Simulation summary

With r2SCAN meta-GGA, we obtain for Sn on In's site next to interstitial F in bixbyite In2O3 (Ia-3) (charge 0, on the In site with 6 O at 2.18 Å) a Bader charge of O (one atom 3.2 Å from the defect's centre) of -1.30 e, a Bader charge of In (one atom 3.4 Å from the defect's centre) of 1.96 e, a Bader charge of O (one atom 3.4 Å from the defect's centre) of -1.29 e, a Bader charge of O (one atom 3.7 Å from the defect's centre) of -1.27 e, a Bader charge of O (one atom 4.0 Å from the defect's centre) of -1.27 e and a Bader charge of O (one atom 4.1 Å from the defect's centre) of -1.29 e.

With r2SCAN+rVV10, we obtain for the reaction Br(g) → Br(surface) on Al(111) slab, initially bare, with Br surface coverage of 3.6 atoms per square nanometre (cell area 0.83 nm²) (remark: this method missed its lab check) a mean reaction energy (from zero up to this coverage) of -3.02 eV.